Computed values

PET-OMAD-S (machine-learned potential) predicts that GaBN2 (P-4m2) has an average κL at 300 K of 84.99 W/(m K), a lattice thermal conductivity perpendicular to the c axis at 300 K of 90.39 W/(m K), a lattice contribution to the c-axis thermal conductivity at 300 K of 74.20 W/(m K) and a lattice thermal conductivity (κxx + κyy + κzz)/3 at 300 K with one isotope per element of 94.56 W/(m K). DFT (PBEsol) predicts that cubic cadmium(II) telluride (+4.5% uniaxial strain parallel to [110]) (remark: doubtful) has an average κL at 300 K of 5.959 W/(m K) and a lattice thermal conductivity (κxx + κyy + κzz)/3 at 300 K with one isotope per element of 6.080 W/(m K). Experiment gives unstrained CdTe (F-43m) a thermal conductivity of 6.28 W/(m K) (lattice part). DFT (r2SCAN) predicts that α-Sn (Fd-3m) has an average κL at 300 K of 23.33 W/(m K) and a lattice thermal conductivity (κxx + κyy + κzz)/3 at 300 K with one isotope per element of 24.73 W/(m K). Experiment gives Sn (I41/amd) a thermal conductivity of 0.64 W/(cm K) (293 K). DFT (r2SCAN) predicts that Mg2SSe (R-3m) (remark: doubtful) has an average κL at 300 K of 5.488 W/(m K), a lattice thermal conductivity perpendicular to the c axis at 300 K of 5.473 W/(m K), a lattice contribution to the c-axis thermal conductivity at 300 K of 5.519 W/(m K) and a lattice thermal conductivity (κxx + κyy + κzz)/3 at 300 K with one isotope per element of 5.654 W/(m K). PET-OMat-S (machine-learned potential) gives delafossite ScCuO2 (R-3m) an average κL at 300 K of 21.17 W/(m K), a lattice thermal conductivity perpendicular to the c axis at 300 K of 15.27 W/(m K), a lattice contribution to the c-axis thermal conductivity at 300 K of 32.98 W/(m K) and a lattice thermal conductivity (κxx + κyy + κzz)/3 at 300 K with one isotope per element of 21.76 W/(m K). PET-MAD-S 1.6 (machine-learned potential) gives periclase (magnesia) an average κL at 300 K of 53.37 W/(m K) and a lattice thermal conductivity (κxx + κyy + κzz)/3 at 300 K with one isotope per element of 61.85 W/(m K). In experiments on MgO (Fm-3m), the thermal conductivity is 40 W/(m K) (ceramic, 298 K, approximate typical value, dense, fine-grained). PET-MAD-S 1.6 (machine-learned potential) predicts that SiGe3O8 (P2/m) has an average κL at 300 K of 35.64 W/(m K) and a lattice thermal conductivity (κxx + κyy + κzz)/3 at 300 K with one isotope per element of 37.39 W/(m K). DFT (r2SCAN) predicts that Al2GaInSb4 (P-4m2) (external pressure of 1 GPa) has an average κL at 300 K of 19.82 W/(m K), a lattice thermal conductivity perpendicular to the c axis at 300 K of 21.63 W/(m K), a lattice contribution to the c-axis thermal conductivity at 300 K of 16.22 W/(m K) and a lattice thermal conductivity (κxx + κyy + κzz)/3 at 300 K with one isotope per element of 20.05 W/(m K). PET-MAD-S 1.6 (machine-learned potential) gives AlTlS2 (I-4m2) an average κL at 300 K of 2.675 W/(m K), a lattice thermal conductivity perpendicular to the c axis at 300 K of 3.764 W/(m K), a lattice contribution to the c-axis thermal conductivity at 300 K of 0.498 W/(m K) and a lattice thermal conductivity (κxx + κyy + κzz)/3 at 300 K with one isotope per element of 2.694 W/(m K). DFT (r2SCAN) predicts that Zn2SeS (P-4m2) (1/1 superlattice) (remark: doubtful) has an average κL at 300 K of 18.79 W/(m K). PET-OMAD-S (machine-learned potential) gives stannite Cu2HgSiTe4 (I-42m) an average κL at 300 K of 2.145 W/(m K), a lattice thermal conductivity perpendicular to the c axis at 300 K of 2.301 W/(m K), a lattice contribution to the c-axis thermal conductivity at 300 K of 1.833 W/(m K) and a lattice thermal conductivity (κxx + κyy + κzz)/3 at 300 K with one isotope per element of 2.162 W/(m K). PET-OMAD-S (machine-learned potential) predicts that wurtzite gallium(III) nitride (P6_3mc) has an average κL at 300 K of 214.4 W/(m K), a lattice thermal conductivity perpendicular to the c axis at 300 K of 217.1 W/(m K), a lattice contribution to the c-axis thermal conductivity at 300 K of 209.0 W/(m K) and a lattice thermal conductivity (κxx + κyy + κzz)/3 at 300 K with one isotope per element of 280.7 W/(m K). In the lab, GaN (P63mc) shows a thermal conductivity of 220 W/(m K), a thermal conductivity of 2 W/(cm K) (single crystal, 1e+18 carriers per cm³, in the basal plane, 298 K, n-type, laser flash) and a thermal conductivity of 2 W/(cm K) (single crystal, 1e+18 carriers per cm³, along c, 298 K, n-type, laser flash).